First-principles data

Compound  Symmetry  Case  Theory  d(Si–Si) (most elongated Si–Si bond, tensile strain ε = 0%) [Å]  d(Si–Si) (most elongated Si–Si bond, tensile strain ε = 1.2%) [Å]  d(Si–Si) (most elongated Si–Si bond, tensile strain ε = 3%) [Å]  d(Si–Si) (most elongated Si–Si bond, tensile strain ε = 6%) [Å]  d(Si–Si) (most elongated Si–Si bond, tensile strain ε = 9%) [Å]  d(Si–Si) (most elongated Si–Si bond, tensile strain ε = 12%) [Å]
nickel monosilicide  Pnma  MnP structure with b < a < c, strained uniaxially along the (010) normal, no lateral cell relaxation  r2SCAN  2.646  2.666  2.696  2.750  2.808  2.864